Computed values

Li2HgGeS3Se (Cc) | AM05 (remark: doubtful: it includes the strain energy of another functional's geometry) | formation energy: -0.80 eV/atom
SrMg2Te3 (P-3m1) | WC | formation energy: -1.11 eV/atom
Au5Cd (P-62m) | SevenNet-l3i5 (machine-learned potential) | formation energy: -0.10 eV/atom
AuAlSnSe4 (gold aluminum tin selenide) (I-4) | r2SCAN | formation energy: -0.51 eV/atom
MoW2Se3Te3 (P3m1) | HSE06 (remark: doubtful: it includes the strain energy of another functional's geometry) | formation energy: -0.15 eV/atom
double perovskite Sr2AlTaO6 | PBEsol | formation energy: -3.20 eV/atom
Ba2YLuAu2Te6 (C2/m) | LDA (remark: doubtful: it includes the strain energy of another functional's geometry) | formation energy: -1.23 eV/atom
Fe9Co2Ni (P4/mmm) | PBEsol | formation energy: 0.00 eV/atom
ZrIrAl intermetallic (P-62m) | SevenNet-l3i5 (machine-learned potential) | formation energy: -0.94 eV/atom
Ti3VAl2N2 (P-6m2) | r2SCAN | formation energy: -1.20 eV/atom
Ti2Ni3Cu3 intermetallic (R32) | RPA@r2SCAN | formation energy: -0.24 eV/atom
Sc4Ag2TlAl intermetallic (R-3m) | r2SCAN | formation energy: -0.38 eV/atom